crystal; space group; case; functional; result; experimental value
manganese cobalt germanide MnCoGe; P4/nmm; transition: Néel; PBE force theorem; "Curie-Weiss temperature by the force theorem 328 K; magnon bandwidth by the force theorem 407 meV; magnon speed by the force theorem 18.6 km/s"; -
alpha-Fe2O3; R-3c; transition: Néel; PBE force theorem; "Curie-Weiss temperature by the force theorem -1980 K; magnon bandwidth by the force theorem 264 meV; magnon speed by the force theorem 83.4 km/s"; Curie-Weiss temperature = -2000 K (hematite)
Mn-Fe-Au compound MnFe₂Au; P4mm; transition: Néel; PBE force theorem; "Curie-Weiss temperature by the force theorem 804 K; magnon bandwidth by the force theorem 527 meV; magnon speed by the force theorem 12.7 km/s"; -
full-Heusler Co₂VSi; -; transition: Curie; PBE force theorem; "Curie-Weiss temperature by the force theorem 489 K; magnon bandwidth by the force theorem 399 meV; spin-wave stiffness by the force theorem 419 meV Å²"; -
Ti7Fe9Si2; R-3m; transition: Curie; PBE force theorem; "Curie-Weiss temperature by the force theorem 1035 K; magnon bandwidth by the force theorem 595 meV; spin-wave stiffness by the force theorem 663 meV Å²"; -
strontium chromium osmium oxide Sr₂CrOsO₆; I4/m; transition: Curie; PBE force theorem; Curie-Weiss temperature by the force theorem -662 K; -
Heusler Co2TiSn; Fm-3m; transition: Curie; PBE force theorem; "Curie-Weiss temperature by the force theorem 534 K; magnon bandwidth by the force theorem 613 meV; spin-wave stiffness by the force theorem 454 meV Å²"; Curie-Weiss temperature = 376 K (L2_1)
La2NiCoO6; R-3; transition: Curie; PBE force theorem; Curie-Weiss temperature by the force theorem 269 K; -